First-principles data

PBEsol on HSE06 geometries predicts that the C-La pair (CAl–LaAl) in α-Al<sub>2</sub>O<sub>3</sub> (charge +2, spin 1/2, about C1 symmetry, nucleus: Al with 6 O at 1.80 to 1.98 Å, 1.85 Å from the atom with the most spin) has a quadrupole coupling eQVzz/h of ²⁷Al of -6.99 MHz and a net spin on the atom (in its Voronoi cell) of -0.003 electrons.